DFT results

r²SCAN run on Al1 Mg2 Rh5 Si2 in P4/mbm finished: Im ε_inter at ħω = 3 eV = 10, Im ε_inter at ħω = 5 eV = 7.0
r²SCAN run on As2 Pd1 Rh1 Sr1 in I4̄m2 finished: n(Rh 4d) per atom summed over filled states = 8.5, Rh 4d-band center vs. E_F (occupied states) = -2.54 eV, n(Pd 4d) per atom summed over filled states = 9.3, Pd 4d-band center vs. E_F (occupied states) = -3.65 eV, n(As 4s) per atom summed over filled states = 1.7, As 4s-band center vs. E_F (occupied states) = -11.77 eV
r²SCAN run on LaAgAl in Imm2 finished: V/N = 24.2 Å³/atom
r²SCAN run on ZrCuAg2 in Pmm2 finished: ΔE_f = 0.00 eV/atom
r²SCAN run on Pd1 Rh1 Zn2 in P4/mmm finished: plasma frequency = 5.64 eV, square root of the mean-square Fermi velocity = 8.60 ×10⁵ m/s, resistivity–mean free path product (ρλ) = 14.7 ×10⁻¹⁶ Ω m², minimum unscreened plasma frequency = 5.36 eV, maximum plasma frequency = 5.78 eV, best-axis ρλ = 13.9 ×10⁻¹⁶ Ω m²
r²SCAN run on Al3 Mg2 Pd1 in R3̄m finished: ⟨q_Bader⟩(Mg) = 1.58 e, ⟨q_Bader⟩(Pd) = -2.87 e, ⟨q_Bader⟩(Al) = -0.09 e
r²SCAN run on H-type La₂Si₂O₇ in P1̄ finished: VB1–VB2 splitting = 0.00 eV
HSE run on Mn1 Na2 S1 Se2 in C2/m finished: calculated energy gap = 0.89 eV
r²SCAN+rVV10 run on As1 Y2 in Pnma finished: n(Y 4d) per atom summed over filled states = 2.1, Y 4d-band center vs. E_F (occupied states) = -1.71 eV, n(As 4s) per atom summed over filled states = 1.5, As 4s-band center vs. E_F (occupied states) = -11.14 eV, n(As 4p) per atom summed over filled states = 3.9, As 4p-band center vs. E_F (occupied states) = -3.22 eV
HSE run on CuTe2Br in P21/c finished: calculated energy gap = 1.29 eV [experiment: optical gap = 1.2 eV (single crystal, 298 K, spectral reflectance)]
r²SCAN run on Sc2HfZn in P4/mmm (remark: metallic, and in good metals electrons carry most of the heat) finished: carrier thermal conductivity at 300 K according to the Wiedemann–Franz law = 8.7 W/(m K), ratio of bulk modulus to shear modulus = 1.65, longitudinal sound velocity = 4.68 km s⁻¹, transverse acoustic velocity = 2.71 km s⁻¹, average elastic wave velocity v_m = 3.01 km s⁻¹, Θ_D = 325 K, κ_L,min = 0.74 W/(m K)
r²SCAN+rVV10 run on La3 Sb2 Sc1 in Immm finished: B_0 = 55 GPa
r²SCAN run on Mg3 Pd1 Pt2 in Cmmm finished: n(Pd 4d) per atom summed over filled states = 9.6, Pd 4d-band center vs. E_F (occupied states) = -3.27 eV, n(Pt 5d) per atom summed over filled states = 9.4, Pt 5d-band center vs. E_F (occupied states) = -3.31 eV
r²SCAN run on B3 Eu4 Li1 N6 in Im3̄m finished: saturation magnetisation μ_0M_s = 1.66 T, DOS spin polarization at E_F = 100 %
r²SCAN run on As7 V12 in P6̄ finished: ρλ along the worst axis = 74.8 ×10⁻¹⁶ Ω m², transport spin polarisation = 43 %
r²SCAN run on NaGeNbO5 in C2/c finished: r2SCAN E_g w/o SOC = 3.43 eV